| Formula | Space group | System | Functional | Remark | Result |
|---|---|---|---|---|---|
| BaCaAg2Sn2 | Imm2 | -2.25% biaxial strain in the (100) plane | MACE-MPA-0 (machine-learned potential) | - | energy relative to the unstrained cell 4.853 meV/atom; mean in-plane stress, positive in tension -1.210 GPa |
| InAu<sub>2</sub>Sb | #166 | +2.4% [1-100] uniaxial strain | DFT-PBEsol | doubtful | energy relative to the unstrained cell 0.019 meV/atom |
| Ti<sub>4</sub>Pt<sub>4</sub>In<sub>2</sub>BiSb | #82 | +4.5% strain along the [110] axis, no transverse cell relaxation | DFT-r2SCAN | - | energy relative to the unstrained cell 25.71 meV/atom; uniaxial stress, positive in tension 8.709 GPa |
| Ba2LaTaO6 | C2/m | -2% biaxial strain in the (001) plane | vdW-DF2 | - | energy relative to the unstrained cell 7.915 meV/atom; mean in-plane stress, positive in tension -3.707 GPa |
| B<sub>3</sub>NP<sub>2</sub> | #44 | +2.4% [001] uniaxial strain | PET-OMAD-S (machine-learned potential) | - | energy relative to the unstrained cell 5.986 meV/atom; uniaxial stress, positive in tension 8.679 GPa |
| GeSiN<sub>2</sub>O | #8 | (001)-plane biaxial strain: +1.5% | PET-MAD-S 1.6 (machine-learned potential) | - | energy relative to the unstrained cell 4.804 meV/atom; mean in-plane stress, positive in tension 4.004 GPa |
| AlB<sub>4</sub>N<sub>5</sub> | #119 | -2.25% biaxial strain parallel to (001), zero out-of-plane strain | DFT-PBEsol | - | energy relative to the unstrained cell 17.88 meV/atom; mean in-plane stress, positive in tension -19.97 GPa |
| ordered Ga<sub>0.75</sub>Al<sub>0.25</sub>N | #156 | (0001)-plane biaxial strain: +2.4% | DFT-r2SCAN | - | energy relative to the unstrained cell 17.33 meV/atom; mean in-plane stress, positive in tension 10.12 GPa |
| ordered Sc<sub>0.25</sub>Al<sub>0.75</sub>N | #38 | (010)-plane biaxial strain: +1% | PET-MAD-S 1.6 (machine-learned potential) | - | energy relative to the unstrained cell 2.624 meV/atom; mean in-plane stress, positive in tension 3.661 GPa |
| ordered K<sub>0.5</sub>Na<sub>0.5</sub>TlI<sub>2</sub> | #10 | -3% [100] uniaxial strain | DFT-r2SCAN | - | energy relative to the unstrained cell 1.437 meV/atom; uniaxial stress, positive in tension -0.356 GPa |
| Ca<sub>3</sub>ZnO<sub>4</sub> | #65 | -2.4% [001] uniaxial strain | DFT-r2SCAN | - | energy relative to the unstrained cell 3.616 meV/atom; uniaxial stress, positive in tension -3.931 GPa |
| CsRb<sub>2</sub>At<sub>3</sub> | #164 | +1% biaxial strain parallel to (0001), zero out-of-plane strain | DFT-r2SCAN | - | energy relative to the unstrained cell 0.701 meV/atom; mean in-plane stress, positive in tension 0.193 GPa |
| ordered Ge<sub>0.1</sub>Sn<sub>0.9</sub> | #160 | (0001)-plane biaxial strain: -1.5% | SevenNet-l3i5 (machine-learned potential) | - | energy relative to the unstrained cell 1.857 meV/atom; mean in-plane stress, positive in tension -0.579 GPa |
| MgIn<sub>2</sub>SeS<sub>3</sub> | #1 | +1.2% [100] uniaxial strain | SevenNet-0 (machine-learned potential) | - | energy relative to the unstrained cell 0.272 meV/atom; uniaxial stress, positive in tension 0.272 GPa |
| NaCuC2 | P4/mmm | -2% biaxial strain in the (110) plane | DFT-PBEsol | - | energy relative to the unstrained cell 11.62 meV/atom; mean in-plane stress, positive in tension -5.770 GPa |
| CaO | - | (111)-plane biaxial strain: -3% | rigid-ion Morse (force field) | - | energy relative to the unstrained cell 14.84 meV/atom; mean in-plane stress, positive in tension -6.032 GPa |
| Hf<sub>5</sub>Cd | #123 | -1% [100] uniaxial strain | SevenNet-l3i5 (machine-learned potential) | - | energy relative to the unstrained cell 0.432 meV/atom; uniaxial stress, positive in tension -0.627 GPa |
| ScCo<sub>4</sub>Zn | #216 | +1.5% [111] uniaxial strain | PET-OMat-S (machine-learned potential) | - | energy relative to the unstrained cell 1.331 meV/atom; uniaxial stress, positive in tension 2.207 GPa |
| Y<sub>2</sub>CoRu<sub>3</sub>P<sub>4</sub> | #21 | (001)-plane biaxial strain: +1% | PET-OMat-S (machine-learned potential) | - | energy relative to the unstrained cell 2.888 meV/atom; mean in-plane stress, positive in tension 2.855 GPa |
| Ti2RuZn | P4/mmm | -2% uniaxial strain along [001] | PET-OMAD-S (machine-learned potential) | - | energy relative to the unstrained cell 2.305 meV/atom; uniaxial stress, positive in tension -2.452 GPa |
| IrN2 | P21/c | +1.5% uniaxial strain along [100], other dimensions held | GAM | - | energy relative to the unstrained cell 3.524 meV/atom; uniaxial stress, positive in tension 8.333 GPa |
| rhombohedral Sb | R-3m | -1.5% biaxial strain in the (10-10) plane | PET-OMAD-S (machine-learned potential) | - | energy relative to the unstrained cell 2.882 meV/atom; mean in-plane stress, positive in tension -1.053 GPa |
| beta-Al<sub>2</sub>TiO<sub>5</sub> | - | -1.2% [010] uniaxial strain | rigid-ion Morse (force field) | doubtful: it relaxed to a cell whose proportions differ from the given one's by over 8% | energy relative to the unstrained cell 1.065 meV/atom; uniaxial stress, positive in tension -2.816 GPa |
| Cd2Zn3S2Se3 | R3m | +2% biaxial strain in the (11-20) plane | r2SCAN+D4 | - | energy relative to the unstrained cell 6.516 meV/atom; mean in-plane stress, positive in tension 2.209 GPa |